DFT-r2SCAN predicts that the (111) surface plane of bcc Ta has an E_vac − E_F of 3.9 eV. When the (111) surface of Ta (Im-3m) is measured, the work function is 4 eV (bcc, single crystal, (111) face, thermionic emission).

DFT-r2SCAN predicts that the (111) surface plane of CaMn4Al8 (space group I4/mmm, #139) has a surface energy per unit area of 1.4 J/m^2.